crystal; space group; system; theory; remark; result
Pb2AuI7(100) surface; P-1; 12.9 Å film; PBEsol; -; electron affinity χ 4.9 eV
LiYS2; I4_1/amd; neutral Li antisite on the Y site, 32-atom cell; r2SCAN; doubtful: the moment doesn't fit the electron count, so bands are partly filled on this k-mesh; "net magnetic moment of the simulation cell (spin only) 0.993 μB; maximum local spin moment 0.117 μB"
MgSnN2(110) surface; I-42d; 6.8 Å film; MS1; -; valence band maximum below the vacuum level 5.2 eV
BiInO3(001) surface; Pnma; 11.2 Å film; PBEsol; -; specific surface energy 0.8 J m-2
RbCrS2O8; P-3; H substitutional on O (4-fold site), 1 in 24; r2SCAN; -; "cell length a 4.897 Å; lattice parameter c 8.084 Å; avg. dopant–NN distance 1.352 Å; lattice volume change on a per-atom basis 0.479 %"
Ge3Si3N8; P-6; Hf substituting for Ge, 1 in 6; LDA; -; "computed maximum bandgap in the neighbourhood of the Fermi energy 3.078 eV; computed energy of the lowest unoccupied state relative to the highest occupied state 3.078 eV"
Al2S3; R-3c; -; r2SCAN; -; mean atomic volume 17 Å³ per atom
WPd5Pt3; Imm2; -; rSCAN; doubtful: it includes the strain energy of another functional's geometry; ΔHf -0.2 eV atom⁻¹
Cs2I3Br; Cm; -; r2SCAN; -; mean atomic volume 55 Å³ per atom
Sc2Pd3Sn2; R3m; neutral Pd-site vacancy (14-fold site), 28-atom cell; r2SCAN; -; "average outward displacement of the defect's nearest neighbors -0.033 Å; maximum displacement of a host atom from its unrelaxed position 0.070 Å"
CaMgIn; P-62m; (10-10) surface, 6.9 Å film; SG4; doubtful: it includes the strain energy of another functional's geometry; specific surface energy 0.9 J m-2
CaLaN4; C2; neutral N-site vacancy (site 1 of 2), 24-atom cell; HSE06; -; N(E) within ~0.4 eV of EF 0.318 states/eV per atom